Simulation summary

r2SCAN+rVV10 run on cesium perrhenate (101) surface (No. 60) (remark: perhaps lowered by a distortion) finished: E_surf = 0.16 J m⁻²
r2SCAN meta-GGA run on β-bismuth niobate (10-1) surface finished: E_surf = 0.68 J m⁻²
r2SCAN meta-GGA run on Co2GaSnGe (P3m1), (0001) surface, no spin finished: E_surf = 0.88 J m⁻²
r2SCAN meta-GGA run on VNa2KO4 (001) surface (No. 121) finished: E_surf = 0.67 J m⁻²
r2SCAN meta-GGA run on ReAuN2 (0001) surface (No. 187) finished: E_surf = 1.61 J m⁻²
r2SCAN meta-GGA run on Pd8NaCs15I16Cl32 (010) surface (No. 44) finished: E_surf = 0.26 J m⁻²
r2SCAN+rVV10 run on AlGa2V (001) surface (No. 119) finished: E_surf = 1.96 J m⁻²
r2SCAN meta-GGA run on hafnium pyrovanadate (11-1) surface (No. 5) finished: E_surf = 0.84 J m⁻²
r2SCAN meta-GGA run on Nd4O5Se (01-12) surface (No. 164) finished: E_surf = 0.76 J m⁻²
r2SCAN meta-GGA run on gallium vanadate (112) surface (No. 63) finished: E_surf = 0.58 J m⁻²
r2SCAN meta-GGA run on Cd8Ag (301) surface (No. 139) finished: E_surf = 0.38 J m⁻²
r2SCAN+rVV10 run on AlB2-type MgB2 (P6/mmm), (0001) surface finished: E_surf = 2.27 J m⁻²
r2SCAN meta-GGA run on VHfSi2 (110) surface (No. 55) finished: E_surf = 1.90 J m⁻²
r2SCAN meta-GGA run on AlRu6Ti3Ge2 (010) surface (No. 71) finished: E_surf = 2.32 J m⁻²
r2SCAN meta-GGA run on ZrPbBa3O7 (001) surface (No. 107) finished: E_surf = 0.60 J m⁻²
r2SCAN meta-GGA run on AlZr3Ge2Si3 (100) surface (No. 43) finished: E_surf = 1.46 J m⁻²
r2SCAN meta-GGA run on Pt3AuPb4 (P-3m1), (11-21) surface finished: E_surf = 0.76 J m⁻²
r2SCAN meta-GGA run on Ca6Sc15Th2HfO32 (Pm), (001) surface finished: E_surf = 1.11 J m⁻²
r2SCAN meta-GGA run on Cu3AgI4 (100) surface (No. 215) finished: E_surf = 0.15 J m⁻²
r2SCAN meta-GGA run on barium zinc orthosilicate (11-20) surface (No. 173) finished: E_surf = 1.06 J m⁻²
r2SCAN meta-GGA run on Pd3B2 (Pbcn), (102) surface finished: E_surf = 1.36 J m⁻²
r2SCAN meta-GGA run on Al19Ti3Zr2Sc4 (117) surface (No. 47) finished: E_surf = 1.44 J m⁻²
r2SCAN meta-GGA run on potassium orthovanadate (10-10) surface (No. 173) finished: E_surf = 0.19 J m⁻²
r2SCAN meta-GGA run on Ga5ZnZr2 (213) surface (No. 139) finished: E_surf = 1.23 J m⁻²
r2SCAN meta-GGA run on Pt4CuAl (Cmmm), (131) surface finished: E_surf = 1.68 J m⁻²
r2SCAN meta-GGA run on BeMg15Si16As24P8 (110) surface (No. 1) finished: E_surf = 0.79 J m⁻²
r2SCAN meta-GGA run on Cr4GaSc3Co4O16 (001) surface (No. 3) (remark: may be polar) finished: E_surf = 1.52 J m⁻²
r2SCAN meta-GGA run on Pd3Nb (012) surface (No. 59) finished: E_surf = 2.06 J m⁻²
r2SCAN meta-GGA run on Ga2Be7Cd31S40 (1-11) surface (No. 1) finished: E_surf = 0.58 J m⁻²
DFT (PBEsol) run on Ta3ScC3 (100) surface (No. 63) finished: E_surf = 2.17 J m⁻²
r2SCAN meta-GGA run on Al7Ga8Cu16LaTe32 (001) surface (No. 81) finished: E_surf = 0.52 J m⁻²
r2SCAN meta-GGA run on Pd7Sc2Nb12Mo8Se8S32 (R3m), (0001) surface finished: E_surf = 0.21 J m⁻²